{"formula": "gaseous Y(OAc)3⁺", "case": "doublet, cation of: tris(acetato)yttrium", "xc": "ωB97X-D3(BJ)", "shortest Y-O distance (center to ligand) [Å]": 2.185, "longest Y-O distance (center to ligand) [Å]": 2.573, "smallest O-Y-O angle [degrees]": 47, "largest O-Y-O angle [degrees]": 176}